DFT results

crystal & symmetry & system & method & remark & result \\
\hline
B2 CoAl & Pm-3m, #221 & under 20 GPa & LDA & - & D(E) averaged from about 0.2 eV below to about 0.2 eV above EF 0.338 states/eV per atom; mean magnitude of the group velocity on the Fermi surface 3.740 10⁵ m/s \\
Pt4GeSi3 & Pm, #6 & - & GGA-PBE & - & D(E) averaged from about 0.2 eV below to about 0.2 eV above EF 0.248 states/eV per atom \\
Hf2Ti3N5 & R-3m, #166 & biaxial ε∥ = -1%, (0001) plane & GGA-PBE & - & D(E) averaged from about 0.2 eV below to about 0.2 eV above EF 0.414 states/eV per atom; total energy per atom referenced to zero strain 3.288 meV/atom; average in-plane stress (σxx + σyy)/2 (tensile > 0) -4.971 GPa \\
HfNb4N5 & I4/mmm, #139 & uniaxial strain ∥ [001]: +1.5% & GGA-PBE & - & D(E) averaged from about 0.2 eV below to about 0.2 eV above EF 0.364 states/eV per atom; total energy per atom referenced to zero strain 3.412 meV/atom; uniaxial normal stress (compression negative) 6.868 GPa \\
Zn2SSe & R-3m, #166 & - & r²SCAN & - & D(E) averaged from about 0.2 eV below to about 0.2 eV above EF 0.127 states/eV per atom \\
GeSi4C5 & R3m, #160 & under 1.5 GPa & LDA & - & D(E) averaged from about 0.2 eV below to about 0.2 eV above EF 0.161 states/eV per atom \\
CrMnP2S6 & C2, #5 & biaxial ε∥ = +1%, (001) plane & rev-vdW-DF2 & doubtful: the average over energy may be far from the value at the Fermi level itself, and can even change the other way & D(E) averaged from about 0.2 eV below to about 0.2 eV above EF 0.228 states/eV per atom; spin polarization near the Fermi level -83.16 % \\
Zr3TiSi4 & Pm, #6 & uniaxial strain ∥ [010]: -1% & LDA & - & D(E) averaged from about 0.2 eV below to about 0.2 eV above EF 0.296 states/eV per atom \\
Bi2Se3 & Immm, #71 & - & PBE+D3(BJ) & doubtful & D(E) averaged from about 0.2 eV below to about 0.2 eV above EF 0.562 states/eV per atom \\
ZrTi3Si4 & Pm, #6 & - & RPBE & - & D(E) averaged from about 0.2 eV below to about 0.2 eV above EF 0.330 states/eV per atom \\
L11 NiCu & - & (0001) plane strained biaxially by +2%, remaining dimensions unchanged & GGA-PBEsol & doubtful & D(E) averaged from about 0.2 eV below to about 0.2 eV above EF 0.896 states/eV per atom; spin polarization near the Fermi level -18.48 %; total energy per atom referenced to zero strain 11.66 meV/atom \\
PbBi5 & P-62m, #189 & under 4.5 GPa & GGA-PBE & doubtful & D(E) averaged from about 0.2 eV below to about 0.2 eV above EF 0.527 states/eV per atom \\
HfZrNi2Si4 & Pm, #6 & (001) plane strained biaxially by +3%, remaining dimensions unchanged & RPBE & - & D(E) averaged from about 0.2 eV below to about 0.2 eV above EF 0.316 states/eV per atom \\
HfNb2CN2 & P3m1, #156 & - & r²SCAN & - & D(E) averaged from about 0.2 eV below to about 0.2 eV above EF 0.394 states/eV per atom \\
Cs2Zn3GeAs4 & C222, #21 & - & GGA-PBEsol & - & D(E) averaged from about 0.2 eV below to about 0.2 eV above EF 0.129 states/eV per atom \\
Ac2ZnSn & Fm-3m, #225 & - & LDA & - & D(E) averaged from about 0.2 eV below to about 0.2 eV above EF 0.866 states/eV per atom; mean magnitude of the group velocity on the Fermi surface 3.740 10⁵ m/s \\